Computed values

Task: estimate the r2SCAN+rVV10 result for amorphous P13Te78Se9 (remark: a learned potential made the glass).
Answer: mass density ρm 5.378 g/cc, Young's modulus 19.311 GPa, CN_avg 2.350, average bond length d_avg 2.714 Å and formation energy 0.126 eV per atom

Task: estimate the r2SCAN with HSE06's shift result for glassy SrO-HfO₂-Al₂O₃ (molar ratio 42.1:40.9:17) (remark: a learned potential made the glass).
Answer: computed Tauc optical gap 5.502 eV and index of refraction at 633 nm 1.823

Q: What does r2SCAN+rVV10 give for amorphous Si42N32H26 at 2.024 g/cm³ (remark: a learned potential made the glass)?
A: The harmonic cV at 500 K is 1.10 J/g·K and the harmonic cV at 600 K is 1.18 J/g·K.

Task: estimate the DFT (r2SCAN) result for Si_O in glassy Hf₁₈.₁₈N₁₈.₁₈O₄₅.₄₅Si₁₈.₁₈ (site-to-site average) (remark: the same calculation in HSE06 failed its lab check in oxides; a learned potential made the glass).
Answer: (+2/+1) defect level above the top of the valence band 2.26 eV, (+1/0) defect level above the top of the valence band 1.63 eV, acceptor ionization energy (0/-1) 2.90 eV, (-1/-2) defect level above the top of the valence band 2.76 eV, (+2/0) defect level above the top of the valence band 1.95 eV and (+1/-1) defect level above the top of the valence band 2.26 eV

Task: estimate the r2SCAN+rVV10 result for glassy ZnO-WO₃-GeO₂ (molar ratio 69:19:12) (remark: a learned potential made the glass).
Answer: amorphous limit of thermal conductivity (Cahill–Pohl) at 300 K 0.79 W/m-K, Cahill-Pohl minimum thermal conductivity at high temperature 0.86 W/m-K, longitudinal sound velocity 4.20 km/s and transverse acoustic velocity 2.14 km/s

Task: estimate the r2SCAN+rVV10 result for glassy ZnO-GeO₂-WO₃-In₂O₃ (molar ratio 45.4:30.9:20.6:3.1) (remark: a learned potential made the glass).
Answer: amorphous limit of thermal conductivity (Cahill–Pohl) at 300 K 0.75 W/m-K, Cahill-Pohl minimum thermal conductivity at high temperature 0.81 W/m-K, longitudinal sound velocity 4.02 km/s and transverse acoustic velocity 2.09 km/s

Q: What does r2SCAN+rVV10 give for glassy Se₆₄Si₃₁Te₅ (remark: a learned potential made the glass; its conductivities tend to be high)?
A: The amorphous limit of thermal conductivity (Cahill–Pohl) at 300 K is 0.24 W/m-K, the Cahill-Pohl minimum thermal conductivity at high temperature is 0.24 W/m-K, the longitudinal sound velocity is 2.09 km/s and the transverse acoustic velocity is 1.18 km/s.

Q: What does r2SCAN+rVV10 give for glassy Ge₅₀S₃₀Sb₁₃Si₇ (remark: a learned potential made the glass)?
A: The dens. is 4.29 g/cc.

Task: estimate the DFT (r2SCAN) result for amorphous Ni67Si33 (remark: a learned potential made the glass; not converged).
Answer: 300 K thermopower -0.6 μV/K

Q: What does r2SCAN+rVV10 give for glassy SiO₂-doped TiO₂ (12 mol% SiO₂) (remark: a learned potential made the glass)?
A: The average O Born effective charge Z* is -2.53 e, the average Si Born effective charge Z* is 4.19 e and the average Ti Born effective charge Z* is 5.18 e.

Q: What does hybrid DFT (HSE06) give for amorphous Al72Si28 oxide (remark: a learned potential made the glass)?
A: The computed Eg including tail states is 5.497 eV.

Q: What does r2SCAN+rVV10 give for glassy ZrO₂-SrO (molar ratio 60:40) (remark: a learned potential made the glass; this method failed its lab check; its conductivities tend to be low)?
A: The Allen–Feldman thermal conductivity κAF at T = 600 K is 0.896 W/m-K.

Q: What does r2SCAN+rVV10 give for amorphous In40Ga32Zn28 oxide (remark: a learned potential made the glass)?
A: The harmonic cV at 500 K is 0.492 J/g·K and the harmonic cV at 600 K is 0.507 J/g·K.

Q: What does r2SCAN+rVV10 give for glassy Hf₁₈.₁₈La₁₈.₁₈O₆₃.₆₄ (remark: a learned potential made the glass)?
A: The harmonic cV at 500 K is 0.337 J/g·K and the harmonic cV at 600 K is 0.346 J/g·K.

Task: estimate the r2SCAN+rVV10 result for glassy In₂O₃-doped ZnO (19.8 mol% In₂O₃) (remark: a learned potential made the glass).
Answer: amorphous limit of thermal conductivity (Cahill–Pohl) at 300 K 0.90 W/m-K, Cahill-Pohl minimum thermal conductivity at high temperature 1.0 W/m-K, longitudinal sound velocity 4.89 km/s and transverse acoustic velocity 2.39 km/s

Task: estimate the DFT (r2SCAN) result for melt-quenched amorphous Fe₈₂P₁₃Zr₅ (remark: a learned potential made the glass).
Answer: mass density ρm 7.211 g/cc, CN_avg 12.454, average bond length d_avg 2.611 Å and formation energy -0.078 eV per atom